La2Mn2O7 [Fd-3m] / HSE06 / ν of the strongest IR band at the HSE06 level: 296 cm⁻¹ / IR intensity of the strongest mode (HSE06): 8019 km/mol per formula unit / ΣI_IR/V (all modes, HSE06): 113.49 km/mol per Å³ / fraction of the total IR intensity in the strongest line (HSE06): 53 % / highest Γ-point phonon frequency without LO–TO splitting (HSE06): 629 cm⁻¹
KLiBa2Ir2O9 [P63/mmc] / HSE06 / ν of the strongest IR band at the HSE06 level: 721 cm⁻¹ / IR intensity of the strongest mode (HSE06): 1910 km/mol per formula unit / ΣI_IR/V (all modes, HSE06): 46.51 km/mol per Å³ / fraction of the total IR intensity in the strongest line (HSE06): 20 % / highest Γ-point phonon frequency without LO–TO splitting (HSE06): 807 cm⁻¹
Nd2Mn2O7 [Fd-3m] / HSE06 / ν of the strongest IR band at the HSE06 level: 335 cm⁻¹ / IR intensity of the strongest mode (HSE06): 8188 km/mol per formula unit / ΣI_IR/V (all modes, HSE06): 112.63 km/mol per Å³ / fraction of the total IR intensity in the strongest line (HSE06): 56 % / highest Γ-point phonon frequency without LO–TO splitting (HSE06): 660 cm⁻¹
AgCuHgZnBr6 [C2] / HSE06 (remark: relaxed again to a volume 12% larger than its try's) / ν of the strongest IR band at the HSE06 level: 200 cm⁻¹ / highest Γ-point phonon frequency without LO–TO splitting (HSE06): 208 cm⁻¹
ZnMnO2 [I-42d] / HSE06 / ν of the strongest IR band at the HSE06 level: 387 cm⁻¹ / IR intensity of the strongest mode (HSE06): 1360 km/mol per formula unit / ΣI_IR/V (all modes, HSE06): 40.07 km/mol per Å³ / fraction of the total IR intensity in the strongest line (HSE06): 68 % / highest Γ-point phonon frequency without LO–TO splitting (HSE06): 534 cm⁻¹